phosphoric acid (H3PO4) (Cm, No. 8) | HSE06+D3 (remark: doubtful) | hole effective mass mh* harmonically averaged over directions 4.248 m0
Co2Pt2NiAl (C2/m, No. 12) | DFT (PBEsol) | DOS near EF (about ±0.2 eV) 1.083 states/eV per atom | DOS spin polarization near EF -57.39 % | largest single-site spin moment (m_max) 1.509 μ_B
HfSn2S2Se4 (P3m1, No. 156) | DFT-LDA (remark: doubtful: it includes the strain energy of another functional's geometry) | formation energy from the elements -0.7 eV per atom
LaGaH4F2 (I4/mmm), on the lattice of LuGaH4F2 | r2SCAN meta-GGA | me* 0.77 m0
Rb3CrTe4 (I-43m), -0.5% biaxial strain in the (001) plane | HSE06 hybrid DFT | largest single-site spin moment (m_max) 2.932 μ_B
Mn4FePtNi4 (P4mm) | r2SCAN meta-GGA | C13 145.8 GPa | C33 197.1 GPa | C44 132.7 GPa | largest single-site spin moment (m_max) 3.834 μ_B | ν_VRH 0.294 | isotropic aggregate VP 5.389 km s⁻¹
YTiAu6 (P1, No. 1), P1 ordering, 50% unlike pairs | DFT (PBEsol) | V/N 18 Å³ per atom
Mg2Cd3S5 (I-4m2, No. 119) | HSE06 hybrid DFT | crystallographic density Dx 3.729 g cm⁻³ | mean NN distance 2.492 Å | unit cell dimension a 4.105 Å | c-axis lattice parameter 28.87 Å | average distance from the S site to its 4 nearest neighbors 2.510 Å